Computed values

With HSE06, we obtain for monoclinic MnRuTe$_4$ [P2/m, #10] (remark: doubtful: it includes the strain energy of another functional's geometry) an enthalpy of formation of -0.26 eV per atom.
Calculations on tetragonal Ga$_2$ZnAgBa [I-4m2, #119] with PET-MAD-S 1.6 (machine-learned potential) yield an enthalpy of formation of -0.38 eV per atom.
Calculations on orthorhombic HgZnCu$_4$Cd$_2$Ba$_2$ [C222, #21] with r²SCAN yield an enthalpy of formation of -0.10 eV per atom.
With WC, we obtain for ZrMoSi4C6 [Pmm2] (remark: doubtful: it includes the strain energy of another functional's geometry) an enthalpy of formation of -0.01 eV per atom.